Calculated properties

[RPBE] Ru self-diffusion along the (10-11)[1-210] symmetric tilt grain boundary in hcp Ru (remark: the same calculation in r2SCAN missed its lab check; may depend on the cell's width): self-interstitial migration barrier along [10-1-2] (Ru) = 0.97 eV
[r2SCAN] N-decorated O vacancy near the interface of amorphous Al2O3 on amorphous InGa3Zn2O8, 0.7 Å into the a-Al2O3 from interface 1 (remark: one site in one model; the glass itself may hold the carrier; the same calculation in HSE06 missed its lab check): E(0/-1) − E_V, with E_V of amorphous InGa3Zn2O8 = 1.32 eV
[PBEsol] w-AlN:La with La at 8.33% of cation sites, (0001) film, biaxial strain ε = +2%, one quasi-random cation arrangement in an Al44La4N48 cell (remark: not checked against measurements): c-axis longitudinal acoustic velocity with piezoelectric stiffening = 9.12 km s⁻¹
[ωB97X-D3(BJ)] Mo(CO)5 + H2O → MoH(OH)(CO)5 (gas phase, oxidative addition): Hirshfeld charge of the molybdenum atom in the product = 0.31 e
[r2SCAN on r2SCAN+rVV10 geometries] amorphous SiOCN (hydrogen content 11 at.%, cell composition Si40O40N18C10H14), reaction Si-O + H2O → Si-OH + H-O of one molecule with one Si-O bond, local environment of one typical 1.66 Å bond: 2 O, 1 N and 1 C around the attacked Si, 2 Si around the departing O, with a 120° bond angle at the latter (remark: not checked against measurements; the glass is a bond-switching model): pre-reactive complex energy relative to the separated reactants (free molecule and empty glass) = -0.31 eV
[transition-state theory on r2SCAN+rVV10] amorphous SiO2 with 4.1 OH per nm², reaction O-H* + Hf(OtBu)4 → O-Hf(OtBu)3* + tBuOH (Hf(OtBu)4 = tetrakis(tert-butoxo)hafnium) at a full inhibitor layer of trimethoxy(propyl)silane (bound by Si(nPr)(OMe)3 + H* → SiC5H13O2* + CH4O; 2.8 per nm²), 1.45 nm² cell, gas at 10 Pa (remark: not checked against measurements; from a constrained structure, not a true saddle; one patch of a glass that a learned potential made; the slab has a lower form; with estimated vibrations): E_a(from adsorbed state, 250 °C) in the Arrhenius rate law = 4.56 eV, log10 of the attempt frequency for reaction from the adsorbed state in s⁻¹ at 250 °C = 8.7, log10(k/s⁻¹) from the adsorbed state at 250 °C = -35.2, lg of the reactive collision probability at the surface at 250 °C = -48.6
[LAK on r2SCAN geometries] amorphous-phase InGaZnO4, O atom (of a hydroxyl; neighbours Ga at 1.97 Å (which has 5 O), Ga at 2.09 Å (5 O), Zn at 2.35 Å (5 O); H at 0.971 Å; 0.97 Å from the defect) at interstitial H (charge -1; as a hydroxyl; nearest metals Ga at 2.5 Å, Ga at 2.5 Å, Ga at 2.8 Å, Ga at 2.9 Å and In at 3.0 Å) (remark: such values missed their lab check; a learned potential made the glass; metals trap two of the electrons, and in HSE06 such forms are almost never as stable as charge +1; includes a lasting rearrangement of the glass): oxygen-17 quadrupolar coupling C_Q = -6.87 MHz, quadrupolar asymmetry = 0.21
[HSE06 on r2SCAN+rVV10 geometries] 180° domain wall on (21-30) in wurtzite-type AlN containing a N vacancy, +4% biaxial basal-plane strain, IDB* whose step shifts kinks spaced 2½ cells apart, defect in charge state +1, 83 Å² of boundary per defect (remark: not checked against measurements; uncorrected for its images' field, which can attract the wall): ΔE‡ of the domain-wall step through the defect, easier direction = 0.388 eV, barrier to the wall stepping through the defect in the less favourable direction = 0.390 eV, overall DW propagation barrier across the defect site (easier direction) = 0.800 eV, overall energy barrier for the domain wall to pass the defect, harder direction = 0.828 eV
[r2SCAN ΔSCF on r2SCAN+rVV10 geometries] β-Si3N4(0001) with 6.0 F and 6.0 NH per nm² (remark: its lab check passed, but had no case like this): binding energy E_b of the 2p3/2 level of interior silicon approximately 4 Å deep (with respect to the vacuum level, aligned to one measured peak) = 106.79 eV, binding energy E_b of the 1s level of interior nitrogen approximately 4 Å deep (with respect to the vacuum level, aligned to one measured peak) = 402.71 eV
[r2SCAN+rVV10//rev-vdW-DF2] reaction Al(acac)(CH3)2* → Al(acac)(CH3)* + CH3* on Al/Co-terminated CoAl(110), acac: acetylacetonate (remark: the same calculation in rev-vdW-DF2 missed its lab check; the program warned about an electronic state; the slab's lower magnetic state isn't used): activation energy from the adsorbed reactant = 0.35 eV, TS energy vs. gas-phase reactant = -2.08 eV
[r2SCAN+rVV10//rev-vdW-DF2] reaction Ru(acac)2* + H* → Ru(acac)* + Hacac* on Ru/Si-terminated CsCl-type RuSi(110), Hacac: acetylacetone (enol), acac: acetylacetonate (remark: this method puts whole depositions too far uphill): reaction energy for separately adsorbed reactants and products = 0.71 eV
[rev-vdW-DF2] the reaction BHN(CH3)2* → N(CH3)2* + BH* on Mo(110): length of the breaking B-N bond in the transition state = 2.30 Å, ν_imag of the transition state (magnitude, slab frozen) = 299 cm-1, total net Bader charge of the adsorbed species in the TS geometry = -0.87 e, ZPE correction to the forward barrier = -0.08 eV
[HSE06] single Cl-for-O substitution in an amorphous oxide with cation composition In:Ga:Zn = 3:2:1, O site originally coordinated by two Ga (1.88, 1.89 Å) and two In (2.25, 2.29 Å), Fermi level at the CBM, relative to ½Cl2 and ½O2 (remark: a learned potential made the glass; not checked against measurements; one site in one model): E_f (q = +1) = 2.88 eV, E_f (q = -1) = 3.38 eV
[HSE06-D3(BJ)//r2SCAN+rVV10] otherwise uncovered silicon (001) surface with 2×1 periodicity, reaction SiH2Cl* → SiH2* + Cl* (decomposition of an adsorbed fragment; the group's Cl moves to a surface Si atom that is two bonds from its site, and its Si atom bonds to a surface Si atom that is bonded to its site) at neighbouring atoms of two dimers in one row (Si-SiH2Cl and Si-Cl), 2.36 nm² supercell (remark: r2SCAN+rVV10 missed its lab check on barriers; a spin crossing wasn't calculated; its electronic state is in doubt): activation energy = 0.57 eV, reverse barrier = 1.28 eV
[r2SCAN on HSE06 geometries] alpha-aluminium oxide in R-3c, No. 167, point defect As_Al, charge +1, spin 1/2, about C3 symmetry, nucleus: Al with 6 O at 1.85 to 1.97 Å, 3.54 Å from the atom with the most spin, mean of 3 alike (remark: this charge is never the stable one; the isotropic part lacks core polarization): a_iso(²⁷Al) = 2.86 MHz, ²⁷Al dipolar hyperfine coupling b (A_∥ = a_iso + 2b) = 0.58 MHz
[r2SCAN+rVV10] F adsorbed on clean Ir(111), coverage 11.8 nm⁻², removal of one surface atom as IrF(g), 0.76 nm² supercell (remark: not checked against measurements; an upper bound): removal energy at the easiest site found, with any ligands taken from the surface = 7.64 eV